Computed values

Task: estimate the rev-vdW-DF2//r²SCAN+rVV10 result for the reaction Hf(hfac)2* + 2 Cl* → Hf vacancy + HfCl2(hfac)2(g) at a top Hf atom (originally bonded to 4 O and 3 Cl) on Cl-terminated m-HfO2(-111) (9.2 Cl nm⁻²) (1.31 nm² cell) (remark: not checked against measurements; includes the strain of a crowded layer; may include a rearrangement of the surface).
Answer: desorption energy of the etching product 1.30 eV